* amorphous HfAl2O5 network, reaction Hf-O + HCl → Hf-Cl + H-O of one molecule with one Hf-O bond, at one 2.11 Å bond picked as typical, with the attacked Hf bonded to 7 O, and the leaving O to 2 Al and 1 Hf at angles of 100° and 101° to the bond, before the molecule comes: r²SCAN+rVV10 (remark: a learned potential made the glass) Bader atomic charge Q of the attacked hafnium centre 2.63 e, Bader charge of the leaving oxygen -1.53 e
* gas-phase dissociation SbMe2(OiPr) → SbMe(OiPr) + CH3: r²SCAN-D4//ωB97X-D3(BJ) (remark: not checked against measurements) bond dissociation energy D_0 2.28 eV
* a shorted capacitor of tetragonal (P4mm) BaTiO3 (001) between Co-ended CoAl(001) electrodes, 17 cation planes thick, ending in TiO2, CsCl-type CoAl strained to fit the film, abrupt single-domain model: PBEsol in Quantum ESPRESSO on r²SCAN+rVV10 geometries (remark: the same calculation in HSE06 missed its lab check; carriers spilled into the film in r2SCAN+rVV10, so barriers and fields reflect a pinned band edge, not the interface) electron barrier height for polarization directed away from the interface 0.45 eV, electron barrier height for polarization directed toward the interface -0.16 eV, hole Schottky barrier height with polarization pointing away from the interface 1.37 eV, φ_Bp at the interface where P points from the film into the electrode 1.98 eV
* anatase titanium dioxide (#141), Sc_Ti, charge 0, spin 1/2, about C2v symmetry, nucleus: Ti with 6 O at 1.83 to 2.09 Å, 2.09 Å from the atom with the most spin, mean of 2 alike: PBEsol on HSE06 geometries (remark: a lower, rearranged state exists) isotropic part of the ⁴⁷Ti hyperfine tensor 2.42 MHz, A_dip(⁴⁷Ti) (A∥ = A_iso + 2A_dip) -0.11 MHz, C_Q(⁴⁷Ti) 19.4 MHz, ∫(ρ↑ − ρ↓) dV over the atom's Voronoi cell -0.020 electrons
* GeH4 on a Si0.5Ge0.5(100) slab with Si-bound OH and Ge-bound H on each dimer, on alternating sides of the row, coverage 0.82 per nm², intact: rev-vdW-DF2//r²SCAN+rVV10 (remark: not checked against measurements; one random arrangement of the alloy) adsorption energy E_ads (negative = exothermic) -0.24 eV
* (30-31)/[1-210] STGB of close-packed hexagonal Ru, pulled along its normal at 0 K with the lateral lattice held, 60-site bicrystal 2.7 Å across at its narrowest with boundaries 12 Å apart, 450 eV cutoff, strain counted from the clean bicrystal's length, tension positive: RPBE (remark: a lower structure of the boundary may exist; the cell's two boundaries interact) axial stress at an applied strain of 0% 0.0 GPa, axial stress at an applied strain of 3% 11.3 GPa, axial stress at an applied strain of 6% 18.4 GPa, axial stress at an applied strain of 9% 21.7 GPa, axial stress at an applied strain of 12% 24.8 GPa, axial stress at an applied strain of 13.5% 26.2 GPa
* zinc-blende GaAs (F-43m), interstitial C, net spin 2 μB at charge 0 and 1 μB at charge -1: HISS (remark: the spin is unsure; this method missed its lab check) (0/-) level relative to the valence band maximum 1.26 eV, (0/-) level's depth below the conduction band minimum 0.46 eV
* amorphous Ta2O5 capacitor with TiN(001) electrodes and 5.2 excess O atoms per nm², O atom (bonded to 1 H at 0.97 Å, 1 Ti at 2.06 Å and 1 Ta at 2.13 Å; bonded to the added H; 2.0 Å into the amorphous Ta2O5 from the electrode's outer plane) at interstitial H (2.4 Å into the amorphous Ta2O5 from the electrode's outer plane) in a stack: PBEsol ΔSCF on r²SCAN geometries (remark: atoms' shifts narrowly missed their lab check; one small model of the interface; the shift's zero is unsure by a few tenths of an eV) O 1s core-level shift relative to the mean binding energy 3 to 5.5 Å from the metal in defect-free amorphous Ta2O5 1.09 eV, O 1s core-level shift in the initial-state approximation, referenced to the average over sites 3–5.5 Å from the metal in defect-free a-Ta2O5 0.54 eV, final-state contribution to the O 1s core-level shift relative to the average line 3 to 5.5 Å from the metal in defect-free amorphous Ta2O5 0.55 eV
* silicon (100) (clean p(2×2) buckled-dimer starting surface, added fluorine coverage 13.5 nm⁻²), one impact of a neutral 35 eV Ar atom, incident along the normal, on a line that passes 0.72 Å from F 1.0 Å above the top and 1.81 Å from Si 0.2 Å below the top, slab at 0 K, depths below the host's highest atom, negative above it: r²SCAN molecular dynamics (remark: one trajectory, not a mean) depth coordinate of the projectile at time 32.2 fs -1.12 angstrom, depth coordinate of the projectile at time 42.5 fs -0.77 angstrom, depth coordinate of the projectile at time 77.8 fs -0.50 angstrom, depth coordinate of the projectile at time 129.4 fs -0.65 angstrom, depth coordinate of the projectile at time 198.4 fs -1.77 angstrom, depth coordinate of the projectile at time 258.4 fs -2.99 angstrom
* hydroxyl-covered β-Ga2O3(010) slab with 5.8 terminal and 5.8 bridging OH per nm² of surface, N atom (in C8H26HfN4; bonded to H, 2 C and Hf; donating an H bond to O; one of 2 alike) of reacted Hf(NMe2)4 (turned into C8H26HfN4 (with H2 from the slab, on O)), coverage 0.73 per nm²: HSE06 ΔSCF on r²SCAN+rVV10 geometries (remark: its lab check passed, but had no case like this; other products may be lower) N 1s core ionization energy (relative to the vacuum level of the surface with no adsorbate, calibrated using one experimental peak) 404.83 eV
* orthorhombic ordered Mg0.5Zn0.5O (#26), Hf_Mg, an ordered alloy: r²SCAN with HSE06 band edges (remark: a further charge may be stable) highest stable charge state 2 e, lower limit of the stable charge states 1 e
* •Ge≡O3 defect near the GeO2/Ge(001) interface, 3.7 Å into the amorphous GeO2 from interface 2, total charge 0, reaction: Ge-Cl + H2O → Ge-OH + HCl: r²SCAN+rVV10 (remark: one path at one site in one model; an end point may not be fully relaxed; not checked against measurements) energy of the initial state with respect to a lone neutral passivated site and a free H2O molecule -0.30 eV, TS energy vs. isolated neutral passivated site + H2O(g) 0.35 eV, energy of the final state with respect to the neutral passivated site alone and a free H2O molecule -0.55 eV
* first transition state in the aqueous cleavage of the Si-Br bond of Si(SiH3)3-Br (a cluster model of silicon after a halogen's etch) by acid hydrolysis with H3O⁺, 2 further explicit waters, etchant at 1 mol/L, associative path; at this point: Si-O forms: B3LYP-D4/C-PCM internuclear distance of the scissile Si–Br bond to the leaving group 2.328 angstrom, imaginary-mode frequency ν_i (magnitude) 84 1/cm
* Al2O3-covered GaN(0001), O atom (bonded to 3 Al at 1.73 to 1.86 Å; 3.0 Å from the defect's centre; 2.9 Å into the amorphous Al2O3 from the interface at the Ga face (0001) of GaN) at an O vacancy with added H (charge +1; 0.7 Å into the amorphous Al2O3 from the interface at the Ga face (0001) of GaN) in a stack: r²SCAN ΔSCF on HSE06 geometries (remark: atoms' shifts narrowly missed their lab check; one small model of the interface; the glass has partly ordered) XPS binding-energy shift of O 1s from the same atom's defect-free value 0.57 eV
* bare Pnma-NiSi(010) (shortest cell edge along b), surface Ni atom (bonded to H and 3 Si, and to Si of the adsorbate; 0.2 Å above the adsorbate-free surface's top heavy atom) beside intact adsorbed SiH2, coverage 0.89 per nm²: PBEsol ΔSCF on r²SCAN+rVV10 geometries (remark: its lab check passed, but had no case like this; the thin slab distorts; the surface is metastable, as it has a lower form; its calibration, in a metal, may not carry over; at best metastable, as a reacted form is lower; a bond of the surface opens) Ni 2p3/2 core-level binding energy (CLBE, Fermi-level reference, aligned to one measured peak) 852.82 eV
* amorphous GaZnO_x (Ga/Zn = 1/1), O atom (bonded to 1 Ga and 2 Zn; 3.22 Å from the defect) at an O vacancy (charge 0; the missing O was bonded to 2 Ga and 1 Zn; nearest metals Ga at 1.2 Å, Ga at 1.7 Å, Zn at 2.7 Å, Ga at 3.1 Å and Zn at 3.3 Å): HSE06 on r²SCAN geometries (remark: such values missed their lab check; a learned potential made the glass) ¹⁷O quadrupolar coupling constant C_Q 4.82 MHz